a TiSe2(0001) contact to cubic CdS(110) was studied in r²SCAN+rVV10 with HSE06 band edges (remark: this method failed a lab check: a barrier's change between two metals on one substrate), where its electron Schottky barrier equals 0.891 eV and its hole Schottky barrier equals 1.22 eV.
HoRh(110) deposited on PbSe(100) was studied in r²SCAN+rVV10 (remark: this method failed a lab check: work of separation), where its W_sep equals 1.60 J/m².
MoO3(100) deposited on Sb2S3(100) was studied in r²SCAN+rVV10, where its W_sep equals 0.221 J/m², its minimum distance across the interface d_min equals 3.03 Å and its interfacial dipole shift equals 1.13 eV.
the In(101)–MgWO4(010) (wolframite structure) interface was studied in r²SCAN+rVV10 (remark: this method failed a lab check: a work of adhesion's change between two substrates), where its W_sep equals 0.400 J/m², its interfacial work of adhesion (bounded above by 2γ of the metal) equals 0.402 J/m² and its equilibrium contact angle equals 103 deg.
Within r²SCAN+rVV10 with HSE06 band edges, the HgCdTe2(100) [zincblende (110)]/InGaAs2(112) [zincblende (110)] heterointerface is found to have a VBM of HgCdTe2 relative to InGaAs2 of -0.123 eV and a CBM of HgCdTe2 relative to InGaAs2 of -0.249 eV.
Within r²SCAN+rVV10 with HSE06 band edges, the ZnGeP2(110)/CaCN2(01-12) heterointerface is found to have a VBM of ZnGeP2 relative to CaCN2 of 2.16 eV and a CBM of ZnGeP2 relative to CaCN2 of -0.827 eV.
Within r²SCAN+rVV10, Sb(0001) on Al-ended LiAlO2(101) (γ-LiAlO2 structure) (remark: this method failed a lab check: a work of adhesion's change between two substrates) is found to have a W_sep of 0.360 J/m², an interfacial work of adhesion (bounded above by 2γ of the metal) of 0.357 J/m² and an equilibrium contact angle of 79.2 deg.
Within r²SCAN+rVV10, Mo2GaC(0001) deposited on InGaN2(100) [wurtzite (11-20)] (remark: this method failed a lab check: work of separation) is found to have a W_sep of 3.39 J/m².